Computed values

rev-vdW-DF2 run on β-Si3N4(0001) surface terminated with 6.0 NH2 and 6.0 NH per nm², band of the N-H stretch of hydrogen-bonded NH2 bonded to Hf and Si (one mode per cell) at the reacting site after the step N-H* + HfI4 → N-HfI3* + HI, simulation cell of 1.5 nm² (remark: the product may have lower forms) finished: mean length of the bonds involved in the stretch = 1.046 Å
rev-vdW-DF2 run on hydroxylated (101) face of α-cristobalite SiO2 with 4.9 OH nm⁻² present as single silanols, band of the Si-O stretch of OH bonded to Hf and Si (one mode per cell) at the reacting site after the step O-H* + HfCp(NMe2)3 → O-Hf(NMe2)3* + CpH, simulation cell of 1.6 nm² (remark: the product may have lower forms) finished: mean length of the bonds involved in the stretch = 1.666 Å
rev-vdW-DF2 run on clean a-InGaZnO4, band of the Al-O stretch of O bonded to Al, Ga and Zn (mixed with the Ga-O stretch of O bonded to Al, Ga and Zn; skeletal bend at Zn bonded to five O; one mode per cell) at the reacting site before the step AlMe2* → AlMe* + Me* (earlier: AlMe3 monomer dissociates at its bond to Me), simulation cell of 1.2 nm² (remark: one small patch, and a learned potential made the glass) finished: mean length of the bonds involved in the stretch = 1.788 Å
r²SCAN+rVV10 run on bare Ru(0001), band of the C-H stretch of CH3 bonded to C (the higher in wavenumber of 2 such; one mode per cell) at the reacting site after the step AlMe2(OiPr) → AlMe(OiPr)* + Me*, 1.0 nm² cell (remark: the product may have lower forms) finished: mean length of the bonds involved in the stretch = 1.095 Å, interatomic force constant along the bond axis, from the Cartesian Hessian = 29.5 eV/Å²
GGA-PBEsol run on clean Si(001)-2×1, band of the symmetric Ge-H stretch of GeH2 bonded to two Ge (one mode per cell) at the reacting site after the step Ge2H6(g) → Ge2H5* + H* (at the two atoms of one dimer (bare Ge and bare Ge)), 2.4 nm² cell (remark: the product may have lower forms) finished: mean length of the bonds involved in the stretch = 1.541 Å
GGA-PBEsol run on aminated m-HfO2(001) carrying 3.8 μ2-NH2 and 3.8 μ2-OH per nm², band of the Mo-N stretch of NH bonded to two Hf and Mo (mixed with the skeletal bend at Hf bonded to N and five O; one mode per cell) at the reacting site after the step N-H* + MoO2Cl2 → N-MoO2Cl* + HCl, simulation cell of 1.1 nm² (remark: the product may have lower forms) finished: mean length of the bonds involved in the stretch = 2.062 Å
r²SCAN+rVV10 run on hydroxyl-terminated α-Al2O3(0001) (15.3 μ-OH/nm²), band of the O-H stretch of hydrogen-bonded OH bonded to two Al and Ti (the lower in wavenumber of 2 such; one mode per cell) at the reacting site after the step O-SiMe3* + TiCl4 → O-TiCl3* + SiMe3Cl (earlier: SiMe3(NMe2) binds at O-H and loses NMe2 as HNMe2), simulation cell of 1.4 nm² (remark: the product may have lower forms) finished: mean length of the bonds involved in the stretch = 0.983 Å, interatomic force constant along the bond axis, from the Cartesian Hessian = 39.9 eV/Å², HB length (H...O) = 2.04 Å